Calculated properties

| Compound | Space group | System | Theory | Remark | Result |
|---|---|---|---|---|---|
| decomposition of adsorbed CHCHCCC to adsorbed C2H2 and adsorbed CCC on Co/Si-terminated CoSi2(110) | - | - | rev-vdW-DF2 | this method missed its lab check; a much lower path may exist | ETS − EIS, with the adsorbed reactant as initial state 2.05 eV |
| bare α-quartz SiO2(0001) reconstructed into surface Si–O–Si bridges | - | etch step (*O)2SiF2 + HF(g) + NH3(g) → (*O)SiF3 + *OH + NH3(g) (HF breaking the Si-O back bond, with NH3 as the proton's relay; once the site has reacted with 2 HF), 1.44 nm² surface cell | r2SCAN+rVV10 | this method missed its lab check on barriers; a barrierless path may exist; a better way to the gas may need less; a higher saddle may lie on the way; the saddle covers only a later part of the step | max(E_later − E_earlier) over all pairs of states on the reaction pathway, desorption included 1.07 eV |
| gas-phase reaction TaCl3(NMe2)2 → TaCl3(NMe2) + NMe2 | - | - | a collision-limit estimate on r2SCAN-D4//PBE0-D3(BJ) | not checked against measurements | log10 of an upper bound on the high-pressure rate constant in s⁻¹ at 400 °C -2.3 |
| ZnInGaO4 | R3m | Zr on Zn's site, ordered model, charge +2, no free-carrier scattering, 1e20 defects/cm³, 300 K, relaxation-time approximation | r2SCAN + T-matrix and Boltzmann transport | this method missed its lab check on dopants that give free carriers; the defect's scattering is probably a little low; the real, disordered material conducts heat much less well | phonon mean-free-path threshold below which 50% of heat conduction occurs 200 nm |
| α-Ga2O3 | R-3c | Be on Ga's site | G₀W₀@r2SCAN + r2SCAN relaxation energies | may be too deep; the carriers may be the host's own; a charge may not be stable; the host's gap may be too narrow; the carriers probably lie mostly on the host's atoms; not converged with the cell's size; not checked against measurements | E(2+/3+) - E_VBM 0.73 eV |
| carbon-depositing step CHC* → CH* + C* on aluminum-terminated NiAl(100) | - | - | rev-vdW-DF2 | this method missed its lab check | ETS − EIS, with the adsorbed reactant as initial state 1.52 eV |
| zinc orthostannate | P4_122, no. 91 | Si substituting for Sn (Si_Sn), chemical potentials referenced to the elemental phases | rev-vdW-DF2 with HSE06 band edges | not checked against measurements | formation energy with the Fermi level at midgap -2.77 eV; most stable charge state with the Fermi level at midgap 0.00 e |
| sixfold-coordinated site on the α-AlF3 (01-12) surface | - | ligand transfer F* + Ga(NMe2)3 → NMe2* + GaF(NMe2)2, which hands NMe2 to a top Al atom (originally bonded to 6 F), 1.92 nm² surface cell | rev-vdW-DF2//r2SCAN+rVV10 | not checked against measurements | adsorption energy before reaction (negative if bound) -2.86 eV; overall reaction energy, separated reactants to separated products 0.53 eV; reaction energy to the adsorbed products, referenced to the separated reactants, excluding desorption -1.86 eV; energy of the desorbed gaseous product relative to its adsorbed state 2.39 eV; reaction energy from the separated reactants to the separated products, in the surface's lowest form found 0.41 eV |
| gaseous Sc(OOH)Br2 | - | - | ωB97X-D3(BJ) | - | permanent dipole moment 2.72 D |
| non-crystalline In-Ga oxide of metal composition In:Ga = 1:2 | - | In atom (bonded to 5 O at 2.07 to 2.39 Å), defect-free, melt-quenched sample 4 | DFT (r2SCAN) | such values missed their lab check, which had only other elements; a learned potential made the glass; the sign means little, as η is near 1 | ¹¹⁵In C_Q 132 MHz; quadrupolar asymmetry 0.94 |
| the fourth transition state in the aqueous cleavage of the Si-O bond of Si(NH2)(OH)2-OSiH3 (a cluster model of silicon oxynitride) by HO2⁻ (keeping its O-O bond) | - | 3 further explicit waters, etchant at 1 mol/L, associative path; at this point: Si-O breaks | ωB97M-V/SMD//B3LYP-D4 | - | Wiberg bond order (WBO) of the silicon–oxygen bond to the leaving group 0.14; IAO charge on the central Si atom 1.81 e; charge of the departing O atom in the intrinsic atomic orbital basis -1.03 e |
| gaseous Cu(nacnac)(OH2)⁻ | - | doublet, in loosely held pieces, anion of: aqua(N,N'-dimethyl-2,4-pentanediiminato)copper | ωB97X-D3(BJ) | the ion is at best metastable | zero-point energy EZP 5.907 eV |
| (41-53) twin in TaN (WC prototype) | - | - | DFT (r2SCAN) | not checked against measurements; a lower structure may exist; the cut leaves faces that lie above the crystal's plain ones | interfacial work of separation 3.94 J/m² |
| borophosphosilicate glass (Si28B6P4O75, B:P:Si = 3:2:14) | - | reaction P=O + H2 → P(H)-OH of one molecule with one P=O bond, at one 1.46 Å bond picked for a low transition state, with the attacked P bonded to O at 1.46, O at 1.55, O at 1.57 and O at 1.57 Å, and the double bond's O to 1 P, in the product | r2SCAN+rVV10 | the glass is a bond-switching model | d(P_attacked–O_double bond) 1.72 Å; d(P–H) between the attacked atom and the attacking atom from the molecule 1.41 Å; distance of the transferred hydrogen from the incoming molecule's attacking hydrogen 2.13 Å; distance between the O of the double bond and the transferred H 0.97 Å |
| the aqueous cleavage of the Si-Ge bond of Si(GeH3)(SiH3)(OH)-GeH3 (a cluster model of SiGe) by HF2⁻ | - | 3 further explicit waters, etchant at 1 mol/L, associative path | PBE0-D3(BJ)/SMD//B3LYP-D4 | this method missed its lab check; ωB97M-V's barriers for Ge and SiGe are far above those from measured etch rates | activation free energy at 25 °C (largest rise from the reactants or any earlier minimum) 64.0 kJ mol⁻¹; log10 k (Eyring, per bond, k in s⁻¹, 25 °C, 1 M etchant) 1.6 |
| the reaction SiF* → F* + Si* on Si-terminated NbSi2(10-12) precovered with 13.7 Si per nm² | - | 1.53 nm² cell | optB88-vdW//rev-vdW-DF2 | the same calculation in rev-vdW-DF2 missed its lab check on clean surfaces' barriers; the surface itself rearranges; the layer has a lower arrangement that the search missed | ETS − EIS, with the adsorbed reactant as initial state 0.55 eV; activation barrier for the back reaction starting from separately adsorbed products 1.12 eV |
| AlN(10-10) surface with each top-layer Al capped by one NH2 and each top-layer N by one H | - | band of the bend of NH bonded to Al and Hf (mixed with the antisymmetric Al-N stretch of NH bonded to three Al; the lower in wavenumber of 2 such; one mode per cell) at the reacting site after the step N-H* + Hf(NEtMe)4 → N-Hf(NEtMe)3* + HNEtMe, cell area 0.9 nm² | r2SCAN+rVV10 | not checked against measurements; noisy force constants; the product may have lower forms | out-of-plane IR intensity per cell 4.9 km/mol |
| (0001)-oriented α-Al2O3 with a hydroxylated surface (15.3 bridging OH sites/nm²) | - | ordered monolayer of the silanetriol C6H7F9O3Si (O-H* + R-Si(OH)3 → O-Si(OH)2R* + H2O, R = 1H,1H,2H,2H-perfluorohexyl) | BEEF-vdW on rev-vdW-DF2 geometries | not checked against measurements; the silanes aren't cross-linked; a small difference, which magnifies errors | differential reaction energy per molecule from 2.56 to 3.41 molecules/nm² (negative = favorable) -0.5 eV |
| ordered Ga0.75Al0.25P | P-43m, no. 215 | Ta substituting for Al (Ta_Al), atomically ordered alloy | r2SCAN with HSE06 band edges | a charge may not be stable | lowest stable defect charge state -1 e |
| Zr at the Σ11 (113)[1-10] symmetric tilt grain boundary of fcc Al | - | area per solute atom of 0.93 nm² | RPBE | the same calculation in r2SCAN missed its lab check; may depend on the cell's size | energy change on moving the solute from a substitutional site in bulk Al to the most stable segregation site -0.21 eV |
| Hf0.5Zr0.5O2:Al,H (P21/c monoclinic) with 3.12% cation-site Al and 1.56% anion-site H | - | no applied stress, one SQS realization with cell contents Zr16Hf15AlO63H | DFT-LDA | not checked against measurements | smallest of the three pseudocubic lattice parameters 5.065 Å; bpc (apc ≤ bpc ≤ cpc) 5.145 Å; max(apc, bpc, cpc) 5.235 Å |
| one Fe adatom at the triangular-microfaceted B step of the Au(111) surface | - | - | transition-state theory on r2SCAN+rVV10 | this method missed its lab check on barriers; the prefactor is assumed, and may be tenfold off; only a scale, as the barrier is under 3 kT | Γex per path for step descent at 25 °C 4.3e+11 s⁻¹; Γex per path for step descent at 100 °C 6.2e+11 s⁻¹; Γex per path for step descent at 250 °C 9.5e+11 s⁻¹; Γex per path for step descent at 400 °C 1.2e+12 s⁻¹ |
| amorphous indium gallium zinc oxide with an atomic ratio of In:Ga:Zn = 2:1:1 | - | In atom (bonded to 6 O; 3.65 Å from the defect) at an O vacancy (charge +2; the missing O was bonded to 2 In and 1 Ga; nearest metals In at 2.0 Å, In at 2.3 Å, Ga at 2.5 Å, In at 3.1 Å and In at 3.4 Å) | DFT (r2SCAN) | such values missed their lab check, which had only other elements; a learned potential made the glass; includes a lasting rearrangement of the glass | ¹¹⁵In C_Q 112 MHz; quadrupolar asymmetry 0.43 |
| Si4O5N2/Si(001) | - | Si atom (bonded to 2 O at 1.64 to 1.67 Å, 1 N at 1.73 Å and 1 Si at 2.42 Å; 1.5 Å from the defect's centre; 1.5 Å into the amorphous Si4O5N2 from the interface) at an N vacancy (charge 0; spin moment 1 μB; 0.4 Å into the amorphous Si4O5N2 from the interface) in a stack | PBEsol ΔSCF on HSE06 geometries | atoms' shifts narrowly missed their lab check; one small model of the interface; the frozen core made Si's shifts 12% too large in test molecules | Si 2p binding-energy shift excluding final-state screening, vs. the same atom with no defect 0.15 eV; final-state contribution to the Si 2p core-level shift relative to the same atom without the defect -0.61 eV |